Calculated properties

Mg2CdCaSe4 (space group #8) by PW91 (remark: doubtful: it includes the strain energy of another functional's geometry) -> enthalpy of formation -1.23 eV/atom
TaTiW2 (space group #47) by SCAN -> enthalpy of formation 0.00 eV/atom